Computed values

PBEsol against the same mixture relaxed again gives Sr5PtBi3 (P63/mcm) (compare: mixture) an energy in PBEsol above the mixture of its competing phases of 48 meV per atom.
PBEsol against the same mixture relaxed again predicts that monoclinic Sc4Hf2Ta4SnC8 (P2/m, #10) (compare: mixture) has an energy in PBEsol above the mixture of its competing phases of 59 meV per atom.
PBEsol against the same mixture relaxed again predicts that tetragonal Sm3Y2Pt2Bi (I-42m, #121) (compare: mixture) has an energy in PBEsol above the mixture of its competing phases of 18 meV per atom.
PBEsol against the same mixture relaxed again predicts that orthorhombic HfTi2O6 (Fddd, #70) (compare: mixture) has an energy in PBEsol above the mixture of its competing phases of 28 meV per atom.
PBEsol against the same mixture relaxed again predicts that hexagonal BaAu5 (P6/mmm, #191) (compare: mixture) has an energy in PBEsol above the mixture of its competing phases of -56 meV per atom.
PBEsol against the same mixture relaxed again gives alpha-ThSi2-type LaSi2 (I41/amd) (compare: mixture) an energy in PBEsol above the mixture of its competing phases of -26 meV per atom.
PBEsol against the same mixture relaxed again predicts that orthorhombic LiYTe5 (Cmcm, #63) (compare: mixture) has an energy in PBEsol above the mixture of its competing phases of 62 meV per atom.